Simulation summary

Calculations on calcium diffusing by the vacancy mechanism in Ta₂C [P3̄m1] (Ta-site substitutional–vacancy pair, vacancy also on the Ta site) with r2SCAN meta-GGA yield a magnetic moment of Ca at the transition state of 0 Bohr magnetons, a transition-state relaxation volume of 4.0 Å^3, a closest Ca-C contact in the saddle-point configuration of 2.37 angstrom and a closest Ca-Ta contact in the saddle-point configuration of 2.88 angstrom.